PBEsol on HSE06 geometries run on zinc blende carborundum, boron at the carbon position, 3C polytype, charge 0, spin 1/2, about C1 symmetry, nucleus: Si with 3 C at 1.89 to 1.90 Å and 1 B at 1.92 Å, 1.92 Å from the atom with the most spin (remark: the isotropic part lacks core polarization) finished: isotropic ²⁹Si hyperfine parameter A_iso = 13.4 MHz, ²⁹Si anisotropic hyperfine parameter b (with A∥ = a + 2b) = 0.10 MHz
PBEsol on HSE06 geometries run on low quartz (silicon(IV) oxide), interstitial hydrogen next to a silicon vacancy, charge 0, spin 1/2, about C1 symmetry, nucleus: Si with 4 O at 1.59 to 1.71 Å, 2.46 Å from the atom with the most spin (remark: the isotropic part lacks core polarization) finished: isotropic ²⁹Si hyperfine parameter A_iso = 10.7 MHz, ²⁹Si anisotropic hyperfine parameter b (with A∥ = a + 2b) = 0.73 MHz
PBEsol on HSE06 geometries run on diamond cubic Si [Fd-3m], Ge on Si's site next to interstitial Si, charge -1, spin 1/2, about Cs symmetry, nucleus: Si with 4 Si at 2.35 to 2.37 Å, 5.24 Å from the atom with the most spin, mean of 2 alike (remark: probably depends on the cell's size; sensitive to the k-mesh; rough, as it's sensitive to the k-mesh; the isotropic part lacks core polarization) finished: isotropic ²⁹Si hyperfine parameter A_iso = -2.79 MHz, ²⁹Si anisotropic hyperfine parameter b (with A∥ = a + 2b) = -1.34 MHz
r²SCAN on HSE06 geometries run on β-trisilicon tetranitride, carbon at the silicon position next to carbon at the nitrogen position, charge +2, spin 1/2, on the N site with 3 Si at a mean 1.73 Å, about Cs symmetry, nucleus: Si with 4 N at 1.71 to 1.74 Å, 2.78 Å from the atom with the most spin, mean of 2 alike (remark: the isotropic part lacks core polarization) finished: isotropic ²⁹Si hyperfine parameter A_iso = -72.9 MHz, ²⁹Si anisotropic hyperfine parameter b (with A∥ = a + 2b) = -4.97 MHz